Calculated properties

r²SCAN+rVV10 gives cubic CdCa3Se4 in Pm-3m, cubic a D_calc of 4.55 g/cm3, a formation energy with respect to competing phases of 36 meV per atom and an energy of cohesion of 4.25 eV atom⁻¹.